Calculated properties

hexagonal Bi1 C2 P1 Zr4 (P-6m2, #187) by DFT-r2SCAN -> minimum zirconium–carbon bond distance d_min 2.32 Å, minimum zirconium–phosphorus bond distance d_min 2.67 Å, minimum zirconium–bismuth bond distance d_min 3.15 Å
rhombohedral cesium cobalt plutonium chloride (CsCo2PuCl8) (R32, #155) by r2SCAN+U -> minimum cobalt–chlorine bond distance d_min 2.20 Å, minimum plutonium–chlorine bond distance d_min 2.76 Å, minimum cesium–chlorine bond distance d_min 3.71 Å
monoclinic C14H6F8Si (C2/c, #15) by r2SCAN+rVV10 -> minimum carbon–hydrogen bond distance d_min 1.09 Å, minimum carbon–fluorine bond distance d_min 1.33 Å, minimum C–C interatomic distance 1.37 Å, minimum silicon–carbon bond distance d_min 1.86 Å
cubic Mn-Fe-Ir-Ga compound MnFeIrGa (F-43m, #216) by DFT-r2SCAN -> minimum iron–gallium bond distance d_min 2.58 Å, minimum manganese–iron bond distance d_min 2.58 Å, minimum manganese–iridium bond distance d_min 2.58 Å
Si (Cm) by DFT-r2SCAN -> minimum Si–Si interatomic distance 2.30 Å
monoclinic sodium magnesium technetium oxide (Na3Mg2TcO6) (C2/m, #12) by DFT-r2SCAN -> minimum technetium–oxygen bond distance d_min 1.96 Å, minimum magnesium–oxygen bond distance d_min 2.09 Å, minimum sodium–oxygen bond distance d_min 2.33 Å
tetragonal Sc-Ir-In compound ScIr2In (P4/mmm, #123) by DFT-r2SCAN -> minimum iridium–indium bond distance d_min 2.79 Å, minimum scandium–iridium bond distance d_min 2.79 Å
cubic thallium copper chromium bromide (Tl2CuCrBr6) (Fm-3m, #225) by r2SCAN+U+rVV10 -> minimum chromium–bromine bond distance d_min 2.53 Å, minimum copper–bromine bond distance d_min 2.58 Å, minimum thallium–bromine bond distance d_min 3.62 Å
Rb3AgPd2F9 (P-3m1) by DFT-r2SCAN -> minimum palladium–fluorine bond distance d_min 2.10 Å, minimum silver–fluorine bond distance d_min 2.24 Å, minimum rubidium–fluorine bond distance d_min 3.03 Å
tetragonal Sr-Sc-Rh-Sn compound Sr2ScRh4Sn3 (P-4m2, #115) by DFT-r2SCAN -> minimum rhodium–tin bond distance d_min 2.62 Å, minimum scandium–rhodium bond distance d_min 2.69 Å, minimum strontium–tin bond distance d_min 3.39 Å
triclinic thallium vanadium iodide (TlVI4) (P-1, #2) by r2SCAN+U+rVV10 -> minimum vanadium–iodine bond distance d_min 2.76 Å, minimum thallium–iodine bond distance d_min 3.40 Å
monoclinic yttrium sulfide (Y3S4) (C2/m, #12) by DFT-r2SCAN -> minimum yttrium–sulfur bond distance d_min 2.69 Å
monoclinic C2H8AgClN2O4 (P2_1/c, #14) by r2SCAN+rVV10 -> minimum nitrogen–hydrogen bond distance d_min 1.02 Å, minimum carbon–hydrogen bond distance d_min 1.09 Å, minimum oxygen–chlorine bond distance d_min 1.44 Å, minimum silver–nitrogen bond distance d_min 2.15 Å
Rh2MnIn (Fm-3m) by DFT-r2SCAN -> minimum rhodium–indium bond distance d_min 2.71 Å, minimum rhodium–manganese bond distance d_min 2.71 Å
orthorhombic Hf-Rh-Au compound HfRhAu2 (Cmcm, #63) by DFT-r2SCAN -> minimum Au–Au interatomic distance 2.80 Å, minimum hafnium–rhodium bond distance d_min 2.80 Å
azurite (Cu3(CO3)2(OH)2) by DFT-r2SCAN -> minimum hydrogen–oxygen bond distance d_min 0.97 Å, minimum carbon–oxygen bond distance d_min 1.28 Å, minimum copper–oxygen bond distance d_min 1.93 Å
rhombohedral Ca1 La1 Sb1 Te1 (R3m, #160) by r2SCAN+rVV10 -> minimum lanthanum–antimony bond distance d_min 3.18 Å, minimum calcium–antimony bond distance d_min 3.19 Å, minimum calcium–tellurium bond distance d_min 3.25 Å
AgGaSnS4 (I-4) by r2SCAN+rVV10 -> minimum gallium–sulfur bond distance d_min 2.28 Å, minimum tin–sulfur bond distance d_min 2.41 Å, minimum silver–sulfur bond distance d_min 2.53 Å
trigonal barium plutonium zirconium oxide (Ba3PuZr2O9) (P-3m1, #164) by r2SCAN+U -> minimum zirconium–oxygen bond distance d_min 2.09 Å, minimum plutonium–oxygen bond distance d_min 2.21 Å, minimum barium–oxygen bond distance d_min 2.98 Å
orthorhombic La-Pt-Cu compound La2PtCu (Pmc2_1, #26) by DFT-r2SCAN -> minimum platinum–copper bond distance d_min 2.80 Å, minimum lanthanum–platinum bond distance d_min 3.06 Å, minimum lanthanum–copper bond distance d_min 3.07 Å
monoclinic YCl3·6H2O (P2/c, #13) by r2SCAN+rVV10 -> minimum oxygen–hydrogen bond distance d_min 0.97 Å, minimum hydrogen–chlorine bond distance d_min 2.12 Å, minimum yttrium–oxygen bond distance d_min 2.33 Å
tetragonal Sr-Pd-Au-Al compound Sr2PdAu3Al4 (P-4m2, #115) by DFT-r2SCAN -> minimum gold–aluminum bond distance d_min 2.55 Å, minimum palladium–aluminum bond distance d_min 2.55 Å, minimum strontium–palladium bond distance d_min 3.40 Å
tetragonal Ti-Ta-Ni-Au compound TiTaNiAu (P4mm, #99) by DFT-r2SCAN -> minimum tantalum–nickel bond distance d_min 2.58 Å, minimum titanium–gold bond distance d_min 2.71 Å
Sc8PdCu2 (C2/m) by DFT-r2SCAN -> minimum scandium–copper bond distance d_min 2.55 Å, minimum scandium–palladium bond distance d_min 2.78 Å